Simulation summary

* triclinic RuFe3Sr2Si4 (space group P1): r2SCAN net magnetic moment 0.00 μB per atom
* tetragonal SnMn2O6 (space group P42/mnm): r2SCAN+U net magnetic moment 0.00 μB per atom
* monoclinic YYbI5 (space group P21/c): r2SCAN+rVV10 net magnetic moment 0.00 μB per atom
* monoclinic WZn3O6 (space group C2/c): r2SCAN net magnetic moment 0.00 μB per atom
* orthorhombic Ti9N (space group Cmmm): r2SCAN net magnetic moment 0.00 μB per atom
* tetragonal GaKTe2 (space group I4/mcm): r2SCAN net magnetic moment 0.00 μB per atom
* trigonal Ru4CoMn3 (space group P-3m1): r2SCAN net magnetic moment 0.00 μB per atom
* Ni3ZrO5 (space group Pc): r2SCAN+U net magnetic moment 0.00 μB per atom
* orthorhombic HfFeMnN3 (space group Pnma): r2SCAN net magnetic moment 0.01 μB per atom
* tetragonal lead bismuth oxybromide (space group I4mm): r2SCAN+rVV10 net magnetic moment 0.00 μB per atom
* Ni2ZrS4 (space group P2/m): r2SCAN+rVV10 net magnetic moment 0.00 μB per atom
* Fe3TaSe5 (space group P-1): r2SCAN+rVV10 (remark: the magnetic order is undecided) net magnetic moment 0.28 μB per atom